DFT results

| formula | symmetry | case | theory | remark | result |
|---|---|---|---|---|---|
| Zn<sub>2</sub>SbNi<sub>3</sub>O<sub>8</sub> | R-3m, No. 166 | indium substituting for zinc (In<sub>Zn</sub>), 1 of 4 replaced | PBEsol | not the ground state | substitutional energy 0.35 eV |
| Cs6Na2Pb7Sb | P1 | far pair | PBEsol | doubtful | pairwise interaction energy ΔE<sub>int</sub> (positive = repulsive) 0.097 eV |
| NiGaF<sub>6</sub> | R-3, No. 148 | - | PBEsol | - | cell parameter a 4.887 angstrom; c-axis lattice parameter 12.98 angstrom |
| (010) ordered In<sub>0.25</sub>Al<sub>0.75</sub>P surface | Cm, No. 8 | 9.8 Å thick | HISS | - | electron affinity 3.63 eV |
| Fe<sub>4</sub>PdNi<sub>5</sub> | Pmmm, No. 47 | neutral nickel vacancy (V<sub>Ni</sub>) (site 2 of 3), 40-atom host supercell | r2SCAN | - | average displacement of first-nearest-neighbor atoms away from the defect site -0.020 angstrom; largest displacement of a host atom 0.051 angstrom |
| ordered Sr<sub>0.8</sub>Ca<sub>0.2</sub>Te | I4/mmm, No. 139 | neutral strontium vacancy (V<sub>Sr</sub>) (site 2 of 2), 30-atom supercell, referenced to the pure elements | r2SCAN+D3(BJ)-ATM | doubtful: it includes the strain energy of another functional's geometry | defect formation energy 6.50 eV |
| Zr<sub>4</sub>CoGa | P4/mcc, No. 124 | - | vdW-DF-C09 | - | DOS within ~0.4 eV of E<sub>F</sub> 1.275 states/eV per atom |
| Ga<sub>3</sub>PSb<sub>2</sub> | R3, No. 146 | germanium substituting for gallium (Ge<sub>Ga</sub>) (site 3 of 4), 1 of 24 replaced | r2SCAN | doubtful | substitutional energy 1.25 eV |
| Sc<sub>4</sub>CSn<sub>2</sub> | I4/mmm, No. 139 | - | HSE06 | - | calculated highest occupied to lowest unoccupied eigenvalue gap 0.000 eV |
| RbUCuS3 | Cmcm | P substituting for S (5-fold site), 1 in 18 | SevenNet-l3i5 (machine-learned potential) | - | substitutional energy 1.63 eV |
| (11-20) Ta<sub>3</sub>Ru<sub>4</sub>Al surface | R-3m, No. 166 | 6.6 Å thick | r2SCAN | - | DOS within ~0.2 eV of E<sub>F</sub> 0.544 states/eV per atom |
| Mg<sub>3</sub>YCu<sub>3</sub> | - | (0001)-oriented film, about 9 Å thick, orientation given in the ordered crystal's axes, with lithium in place of the outermost magnesium | HSE12s | - | work function Φ 3.26 eV |